First-principles data

Task: estimate the DFT-r2SCAN result for gold substituting for silicon in quartz (SiO2) (space group P3_221, No. 154) (charge -3, atom: O with 1 Si at 1.54 Å, 2.6 Å from the defect).
Answer: O Bader charge q (ground state) -1.53 e and O Bader charge variation ΔQ with respect to the perfect lattice 0.09 e

Q: What does DFT-r2SCAN give for silicon substituting for aluminum in α-Al2O3 (space group R-3c, No. 167) (charge +1, atom: O with 1 Si at 1.76 Å and 3 Al at 1.90 to 2.10 Å, 1.8 Å from the defect)?
A: The O Bader charge q (ground state) is -1.66 e and the O Bader charge variation ΔQ with respect to the perfect lattice is 0.01 e.

Task: estimate the r2SCAN on r2SCAN+rVV10 geometries result for a surface O atom (bonded to 3 Hf, and to Zr of the adsorbate; 1.3 Å below the adsorbate-free surface's top heavy atom) beside reacted Zr(NMe2)4 (split into C6H18N3Zr (on Hf and O) and C2H7N (with H from the slab, with no bond to the surface)) on hydroxylated m-HfO2(-111) with terminal and bridging OH coverages of 2.3 and 2.3 nm⁻² (adsorbed at a surface density of 0.76 × 10¹⁴ per cm²) (remark: other products may be lower).
Answer: ground-state QTAIM charge of O -1.37 e and final-state partial charge on O from Bader analysis, including the charge of the core hole -0.84 e